Task: estimate the GGA-PBEsol result for interstitial N in a stack of amorphous HfO2 between TaN(001) electrodes (2.1 Å from the electrode's outer plane at interface 1, 8.0×10¹³ per cm²) (remark: one site in one model).
Answer: number of Bader electrons that the electrode gains from the defect -0.91 and Bader charge of the N atom -1.65 e

Q: What does r²SCAN give for the hcp Ru(0001) / MnP-type PdSi(010) junction (listed from the bottom up, matched at 16:3 surface cells, strained by up to 1.6%, each crystal's close-packed rows turned from the last one's by 9°) (remark: this method missed its lab check; an idealized interface; a lower structure may exist)?
A: The work of adhesion (between the lower Ru and the upper PdSi) is 3.63 J/m².

Q: What does a collision-limit estimate on ωB97M-V//PBE0-D3(BJ) give for the gas-phase reaction SnCl3(SMe) → SnCl3 + SMe (remark: not checked against measurements)?
A: The log10 of an upper bound on the high-pressure rate constant in s⁻¹ (200 °C) is -10.8, the log10 of an upper bound on the high-pressure rate constant in s⁻¹ (300 °C) is -5.7 and the log10 of an upper bound on the high-pressure rate constant in s⁻¹ (400 °C) is -2.1.

Task: estimate the LAK + Boltzmann transport result for Al-terminated C2/m CuAl(001) with one adsorbed F atom per cell (cut with its top layer 0.22 Å above the next (Al) layer, termination variant 1, 146 Å² surface cell, cell with β = 125°) (remark: the same calculation in r2SCAN missed its lab check on pure metals; the bare face reconstructs in this cell).
Answer: diffuseness 1 - p of electron scattering (share of drift momentum lost, 0 if specular) 0.604, added resistivity times thickness per surface of a thick film (averaged over current directions) 14.21 μΩ cm nm, added resistivity times thickness per surface of a thick film (current along [010]) 10.22 μΩ cm nm, added resistivity times thickness per surface of a thick film (current along [100]) 18.18 μΩ cm nm, diffuse-scattering cross-section per defect 4.8 Å² and rise in resistivity times thickness over the clean surface's, scaled to one defect per nm² 1.13 μΩ cm nm

Task: estimate the r2SCAN+rVV10 result for a shorted capacitor of tetragonal (P4mm) PbTiO3 (001) between Co-ended CoAl(001) electrodes (17 cation planes thick, ending in TiO2, CsCl-type CoAl strained to fit the film, abrupt single-domain model, planes counted from the interface that the polarization points away from) (remark: not checked against measurements).
Answer: out-of-plane polar cation-anion offset in cation plane 13 0.27 Å, out-of-plane polar cation-anion offset in cation plane 14 0.35 Å, out-of-plane polar cation-anion offset in cation plane 15 0.26 Å, out-of-plane polar cation-anion offset in cation plane 16 0.32 Å and out-of-plane polar cation-anion offset in cation plane 17 0.22 Å

Q: What does HSE06 ΔSCF on r2SCAN geometries give for fluorine at an interstitial site adjacent to a hafnium atom occupying an indium lattice site (F_{i}–Hf_{In}) in ZnGaInO4 (No. 10) (Ga and Zn ordered in rows, charge 0, on the In site with 6 O at 2.17 to 2.23 Å, atom: F with 1 Hf at 2.20 Å, 7 O at 2.27 to 2.69 Å, 2 Zn at 2.29 Å, 1 Ga at 2.32 Å and 2 In at 2.54 to 2.55 Å, part of the defect) (remark: such values missed their lab check, which had only other elements)?
A: The core-level F 1s binding-energy shift (relative to F on O's site at charge +1) is -2.08 eV.

Q: What does r2SCAN+rVV10 give for wurtzite ZnO co-doped with Li (8.33% of cation sites) and In (8.33% of cation sites) (stress-free, one quasi-random Zn40Li4In4O48 cell) (remark: not checked against measurements)?
A: The longitudinal sound speed along c at open circuit is 5.77 km/s.

Task: estimate the rev-vdW-DF2 result for CH2OH* → CHOH* + H* on Rh(111) (remark: not checked against measurements).
Answer: reaction energy (each species adsorbed separately) -0.22 eV